DFT results

1. tetragonal Ba$_{2}$P$_{3}$Pd$_{2}$Pt$_{2}$ in I-4m2: PET-MAD-S 1.6 (machine-learned potential) bulk modulus B 103 GPa
2. trigonal B$_{2}$In$_{2}$TiV$_{3}$ in P3m1: SevenNet-0 (machine-learned potential) bulk modulus B 117 GPa
3. B2 iron rhodium in Pm-3m: DFT-LDA bulk modulus B 218 GPa
4. tetragonal BeGe$_{2}$MgP$_{4}$ in I-4, with the lattice vectors of MgBeSi$_{2}$P$_{4}$: r²SCAN bulk modulus B 98 GPa
5. orthorhombic CTi$_{3}$ in Pnma: r²SCAN bulk modulus B 163 GPa
6. trigonal AsCsKNa in P-3m1, with the lattice vectors of CsKNaP: GGA-PBEsol bulk modulus B 16 GPa
7. cubic neon in Fm-3m: rVV10 bulk modulus B 4 GPa; vs experimental value: Ne (solid, Fm-3m): bulk modulus = 1.097 GPa (4 K, isothermal, diamond-anvil XRD)
8. hexagonal B$_{6}$ScTi$_{2}$ in P6/mmm, with the lattice vectors of ScV$_{2}$B$_{6}$: SevenNet-l3i5 (machine-learned potential) bulk modulus B 277 GPa
9. tetragonal AlAsP$_{2}$Sb$_{2}$ in I4/mmm: r²SCAN bulk modulus B 84 GPa
10. tetragonal BiCuFe in P4/nmm: r²SCAN bulk modulus B 75 GPa
11. tetragonal AuBa$_{2}$CoN in P4/mmm: PET-OMat-S (machine-learned potential) bulk modulus B 62 GPa
12. rhombohedral Co$_{2}$Fe$_{2}$In in R-3m: PET-OMat-S (machine-learned potential) bulk modulus B 149 GPa
13. ZrNbN in P4/nmm: HSE bulk modulus B 220 GPa
14. rhombohedral SSbSc$_{2}$ in R-3m: HSE bulk modulus B 86 GPa
15. cubic Ca$_{6}$FNSiSn in F-43m: GGA-PBEsol bulk modulus B 52 GPa
16. cubic BaCuZn$_{3}$ in Pm-3m: GGA-PBEsol bulk modulus B 53 GPa
17. hexagonal GaGe$_{2}$Ir$_{3}$ in P6/mmm: MACE-MPA-0 (machine-learned potential) bulk modulus B 188 GPa
18. Pb3Sn2Se2Te3 in C2/m: GGA-PBEsol bulk modulus B 49 GPa
19. cubic AsCr$_{2}$ in Fm-3m: PET-OMat-S (machine-learned potential) (remark: not the ground state) bulk modulus B 118 GPa
20. tetragonal Cu$_{7}$Ni in I4/mmm: GFN1-xTB (tight binding) bulk modulus B 74 GPa
21. Sr2AgAuO4 in C2/m: SevenNet-l3i5 (machine-learned potential) bulk modulus B 74 GPa
22. hexagonal Pt$_{3}$Ta$_{4}$ in P6/mmm: MACE-MPA-0 (machine-learned potential) bulk modulus B 258 GPa
23. tetragonal Al$_{5}$PdY in P4/mmm: GGA-PBEsol bulk modulus B 96 GPa
24. Al3CoNi in P3m1, on the lattice of Al3NiPt: GGA-PBEsol bulk modulus B 94 GPa
25. Cd2Zn3S2Se3 in Imm2: r²SCAN bulk modulus B 64 GPa
26. tetragonal Mg$_{5}$RhZn in P4/mmm: PET-OMAD-S (machine-learned potential) bulk modulus B 52 GPa
27. Fe2Pt6CuAg in Cm: PET-OMat-S (machine-learned potential) bulk modulus B 182 GPa
28. orthorhombic FeNi$_{4}$Pd$_{2}$Pt in Pmmm: r²SCAN bulk modulus B 206 GPa
29. triclinic sodium dimolybdate in P-1: HSE bulk modulus B 41 GPa
30. monoclinic SeTe$_{5}$Y$_{4}$ in C2/m, with the lattice vectors of Y$_{4}$STe$_{5}$: MACE-MPA-0 (machine-learned potential) bulk modulus B 33 GPa
31. tetragonal Mg$_{4}$NSb$_{2}$ in I4/mmm, with the lattice vectors of Mg$_{4}$Bi$_{2}$N: r²SCAN bulk modulus B 54 GPa
32. orthorhombic Co$_{5}$NiSn$_{6}$ in Cmmm: PET-OMat-S (machine-learned potential) bulk modulus B 112 GPa